Task: estimate the GW (G0W0 from PBE) result for tetragonal InAl5N6 (No. 123).
Answer: computed smallest direct gap 4.827 eV

Task: estimate the DFT-LDA result for tetragonal SnMg2SiN4 (No. 82) (-0.75% [100] uniaxial strain) (remark: without LO-TO splitting).
Answer: highest zone-center phonon 784 cm-1

Q: What does GGA-PBE give for rhombohedral InB2P3 (No. 146)?
A: The electron effective mass is 0.38 m_e.

Task: estimate the PET-OMAD-S+D3(BJ) (machine-learned potential) result for KSnAs (P63mc).
Answer: elastic constant C44 22.17 GPa, Poisson's ratio (Hill average) 0.255, longitudinal speed of sound in a polycrystal 3.567 km/s, transverse speed of sound in a polycrystal 2.046 km/s and elastic Debye temperature 220.4 K

Task: estimate the MACE-MPA-0 (machine-learned potential) result for cubic Fe (No. 225).
Answer: shear modulus (Hill average) 75.63 GPa, Young's modulus (Hill average) 162.5 GPa, elastic constant C11 113.9 GPa, elastic constant C12 38.39 GPa, elastic constant C44 120.0 GPa and Poisson's ratio (Hill average) 0.074
Measurements on Fe (Im-3m) find a shear modulus of 81.4 GPa (polycrystal, 293 K, soft). Measurements on Fe (bcc, Im-3m) find a Young's modulus of 200 GPa (average). Measurements on Fe (α, bcc, Im-3m) find a Poisson's ratio of 0.28.

Q: What does MACE-MPA-0 (machine-learned potential) give for orthorhombic LaGeNO2 (No. 51)?
A: The lowest optical phonon at the zone centre (negative if imaginary) is -150.4 cm⁻¹.

Task: estimate the GGA-PBE result for CoNiTe2 (P-3m1) (at 10 GPa).
Answer: change in volume -7.444 %

Task: estimate the PET-OMat-S (machine-learned potential) result for rhombohedral MnCaLi3P3 (No. 148).
Answer: lowest optical phonon at the zone centre (negative if imaginary) 118.0 cm⁻¹

Q: What does GGA-PBEsol give for monoclinic Pb10S9Se (No. 12) (+1.5% [001] uniaxial strain)?
A: The energy relative to the unstrained cell is 1.112 meV/atom and the uniaxial stress, positive in tension is 0.947 GPa.

Task: estimate the rev-vdW-DF2 result for trigonal GeSi3C3Sn (No. 156) (P = 1 GPa).
Answer: density of states within about 0.4 eV of the Fermi level 0.153 states/eV per atom

Task: estimate the GGA-PBEsol result for orthorhombic Li2NaRbO2 (No. 31).
Answer: lattice constant a 3.438 Å, lattice constant b 6.105 Å, lattice constant c 8.974 Å, density 2.721 g/cm³, mean distance to the nearest neighbour 2.102 Å and shortest distance from Na to its first shell of neighbours 2.258 Å

Q: What does EAM (force field) give for tetragonal CuCo3 (No. 123)?
A: The elastic constant C44 is 95.51 GPa, the Poisson's ratio (Hill average) is 0.329, the longitudinal speed of sound in a polycrystal is 5.216 km/s, the transverse speed of sound in a polycrystal is 2.634 km/s and the elastic Debye temperature is 391.6 K.